{"compound": "triclinic potassium titanium oxide (K4TiO4)", "space_group": "#2", "method": "DFT (r2SCAN)", "mean net atomic charge of K from Bader analysis [e]": 0.82, "mean net atomic charge of Ti from Bader analysis [e]": 2.15, "mean net atomic charge of O from Bader analysis [e]": -1.36}
{"compound": "rhombohedral lanthanum magnesium arsenide (LaMg3As3)", "space_group": "#148", "method": "r2SCAN+rVV10", "mean net atomic charge of La from Bader analysis [e]": 1.70, "mean net atomic charge of Mg from Bader analysis [e]": 1.59, "mean net atomic charge of As from Bader analysis [e]": -2.16}
{"compound": "cubic intermetallic ScAgAuZn", "space_group": "#216", "method": "DFT (r2SCAN)", "mean net atomic charge of Sc from Bader analysis [e]": 1.63, "mean net atomic charge of Ag from Bader analysis [e]": -0.57, "mean net atomic charge of Au from Bader analysis [e]": -1.28, "mean net atomic charge of Zn from Bader analysis [e]": 0.21}
{"compound": "YPtSn2", "space_group": "Cmcm", "method": "DFT (r2SCAN)", "mean net atomic charge of Y from Bader analysis [e]": 1.73, "mean net atomic charge of Pt from Bader analysis [e]": -1.63, "mean net atomic charge of Sn from Bader analysis [e]": -0.05}
{"compound": "tetragonal intermetallic Au14InSn", "space_group": "#123", "method": "DFT (r2SCAN)", "mean net atomic charge of Au from Bader analysis [e]": -0.13, "mean net atomic charge of In from Bader analysis [e]": 0.94, "mean net atomic charge of Sn from Bader analysis [e]": 0.86}
{"compound": "orthorhombic intermetallic Nb2Pd2Pt", "space_group": "#71", "method": "DFT (r2SCAN)", "mean net atomic charge of Nb from Bader analysis [e]": 1.22, "mean net atomic charge of Pd from Bader analysis [e]": -0.58, "mean net atomic charge of Pt from Bader analysis [e]": -1.27}
{"compound": "triclinic yttrium titanium oxide (Y4Ti3O12)", "space_group": "#2", "method": "DFT (r2SCAN)", "mean net atomic charge of Y from Bader analysis [e]": 2.25, "mean net atomic charge of Ti from Bader analysis [e]": 2.29, "mean net atomic charge of O from Bader analysis [e]": -1.32}
{"compound": "monoclinic As1 Ba2 Te4", "space_group": "#11", "method": "r2SCAN+rVV10", "mean net atomic charge of Ba from Bader analysis [e]": 1.40, "mean net atomic charge of As from Bader analysis [e]": -0.07, "mean net atomic charge of Te from Bader analysis [e]": -0.68}
{"compound": "triclinic sodium bromide (NaBr7)", "space_group": "#2", "method": "r2SCAN+rVV10", "mean net atomic charge of Na from Bader analysis [e]": 0.89, "mean net atomic charge of Br from Bader analysis [e]": -0.13}
{"compound": "SrMgZn2Ge2", "space_group": "P-3m1", "method": "DFT (r2SCAN)", "mean net atomic charge of Sr from Bader analysis [e]": 1.37, "mean net atomic charge of Mg from Bader analysis [e]": 1.61, "mean net atomic charge of Zn from Bader analysis [e]": -0.19, "mean net atomic charge of Ge from Bader analysis [e]": -1.30}
{"compound": "tetragonal intermetallic Y2Al", "space_group": "#139", "method": "DFT (r2SCAN)", "mean net atomic charge of Al from Bader analysis [e]": -1.69}
{"compound": "monoclinic palladium acetate", "space_group": "#11", "method": "r2SCAN+rVV10", "mean net atomic charge of Pd from Bader analysis [e]": 0.97, "mean net atomic charge of H from Bader analysis [e]": 0.07, "mean net atomic charge of C from Bader analysis [e]": 0.82, "mean net atomic charge of O from Bader analysis [e]": -1.16}
{"compound": "hexagonal lanthanum rhodium arsenide (LaRh6As4)", "space_group": "#187", "method": "DFT (r2SCAN)", "mean net atomic charge of La from Bader analysis [e]": 1.58, "mean net atomic charge of Rh from Bader analysis [e]": -0.21, "mean net atomic charge of As from Bader analysis [e]": -0.08}
{"compound": "trigonal Cl3 H2 I1 La2", "space_group": "#156", "method": "r2SCAN+rVV10", "mean net atomic charge of La from Bader analysis [e]": 1.96, "mean net atomic charge of H from Bader analysis [e]": -0.60, "mean net atomic charge of I from Bader analysis [e]": -0.58, "mean net atomic charge of Cl from Bader analysis [e]": -0.72}
{"compound": "monoclinic Au1 La4 Se1 Te2", "space_group": "#10", "method": "r2SCAN+rVV10", "mean net atomic charge of La from Bader analysis [e]": 1.55, "mean net atomic charge of Au from Bader analysis [e]": -1.92, "mean net atomic charge of Te from Bader analysis [e]": -1.39, "mean net atomic charge of Se from Bader analysis [e]": -1.50}
{"compound": "monoclinic copper iron oxide (Cu2FeO4)", "space_group": "#6", "method": "r2SCAN+U", "mean net atomic charge of Cu from Bader analysis [e]": 1.31, "mean net atomic charge of Fe from Bader analysis [e]": 1.93, "mean net atomic charge of O from Bader analysis [e]": -1.14}
{"compound": "monoclinic arsenic nitride", "space_group": "#8", "method": "r2SCAN+rVV10", "mean net atomic charge of As from Bader analysis [e]": 0.02, "mean net atomic charge of N from Bader analysis [e]": -0.02}
{"compound": "tetragonal intermetallic NiPd2Cu", "space_group": "#123", "method": "DFT (r2SCAN)", "mean net atomic charge of Ni from Bader analysis [e]": 0.28, "mean net atomic charge of Pd from Bader analysis [e]": -0.27, "mean net atomic charge of Cu from Bader analysis [e]": 0.25}
{"compound": "Ti3Co4Ge2Si2", "space_group": "Immm", "method": "DFT (r2SCAN)", "mean net atomic charge of Ti from Bader analysis [e]": 1.43, "mean net atomic charge of Co from Bader analysis [e]": -0.56, "mean net atomic charge of Ge from Bader analysis [e]": -0.97, "mean net atomic charge of Si from Bader analysis [e]": -0.06}
{"compound": "monoclinic francium thallium fluoride (Fr2Tl3F5)", "space_group": "#12", "method": "DFT (r2SCAN)", "mean net atomic charge of Fr from Bader analysis [e]": 0.91, "mean net atomic charge of Tl from Bader analysis [e]": 0.81, "mean net atomic charge of F from Bader analysis [e]": -0.85}
{"compound": "orthorhombic intermetallic YIr2Al5", "space_group": "#71", "method": "DFT (r2SCAN)", "mean net atomic charge of Y from Bader analysis [e]": 1.78, "mean net atomic charge of Ir from Bader analysis [e]": -4.68, "mean net atomic charge of Al from Bader analysis [e]": 1.52}
{"compound": "Sr2IrZn", "space_group": "R3m", "method": "r2SCAN+rVV10", "mean net atomic charge of Sr from Bader analysis [e]": 1.00, "mean net atomic charge of Ir from Bader analysis [e]": -1.84, "mean net atomic charge of Zn from Bader analysis [e]": -0.16}
{"compound": "monoclinic intermetallic Ca8AgZn2", "space_group": "#12", "method": "DFT (r2SCAN)", "mean net atomic charge of Ca from Bader analysis [e]": 1.13, "mean net atomic charge of Ag from Bader analysis [e]": -3.01, "mean net atomic charge of Zn from Bader analysis [e]": -3.01}
{"compound": "tetragonal intermetallic MnRu2Zn", "space_group": "#123", "method": "DFT (r2SCAN)", "mean net atomic charge of Mn from Bader analysis [e]": 0.73, "mean net atomic charge of Ru from Bader analysis [e]": -0.50, "mean net atomic charge of Zn from Bader analysis [e]": 0.27}
{"compound": "trigonal bismuth rhodium sulfide (BiRhS2)", "space_group": "#156", "method": "r2SCAN+rVV10", "mean net atomic charge of Bi from Bader analysis [e]": 0.47, "mean net atomic charge of Rh from Bader analysis [e]": 0.62, "mean net atomic charge of S from Bader analysis [e]": -0.54}
{"compound": "La6As2PSe3", "space_group": "C2/m", "method": "r2SCAN+rVV10", "mean net atomic charge of La from Bader analysis [e]": 1.62, "mean net atomic charge of As from Bader analysis [e]": -1.78, "mean net atomic charge of P from Bader analysis [e]": -1.87, "mean net atomic charge of Se from Bader analysis [e]": -1.44}
{"compound": "tetragonal intermetallic Mg4Pd15Sn", "space_group": "#123", "method": "DFT (r2SCAN)", "mean net atomic charge of Mg from Bader analysis [e]": 1.62, "mean net atomic charge of Pd from Bader analysis [e]": -0.49, "mean net atomic charge of Sn from Bader analysis [e]": 0.90}
{"compound": "triclinic C20H14O2", "space_group": "#2", "method": "r2SCAN+rVV10", "mean net atomic charge of C from Bader analysis [e]": 0.07, "mean net atomic charge of H from Bader analysis [e]": 0.07, "mean net atomic charge of O from Bader analysis [e]": -1.18}
{"compound": "CaBeO2", "space_group": "P3121", "method": "DFT (r2SCAN)", "mean net atomic charge of Ca from Bader analysis [e]": 1.56, "mean net atomic charge of Be from Bader analysis [e]": 1.75, "mean net atomic charge of O from Bader analysis [e]": -1.66}
{"compound": "trigonal intermetallic In2Sn7", "space_group": "#162", "method": "DFT (r2SCAN)", "mean net atomic charge of In from Bader analysis [e]": 0.10, "mean net atomic charge of Sn from Bader analysis [e]": -0.03}
{"compound": "monoclinic intermetallic Ba2AgIn2", "space_group": "#12", "method": "DFT (r2SCAN)", "mean net atomic charge of Ba from Bader analysis [e]": 1.15, "mean net atomic charge of Ag from Bader analysis [e]": -0.74, "mean net atomic charge of In from Bader analysis [e]": -0.78}
{"compound": "monoclinic C12H8Br2N2O2Os", "space_group": "#7", "method": "r2SCAN+rVV10", "mean net atomic charge of N from Bader analysis [e]": -1.32, "mean net atomic charge of H from Bader analysis [e]": 0.11, "mean net atomic charge of Os from Bader analysis [e]": 1.26, "mean net atomic charge of C from Bader analysis [e]": 0.33, "mean net atomic charge of O from Bader analysis [e]": -1.21, "mean net atomic charge of Br from Bader analysis [e]": -0.49}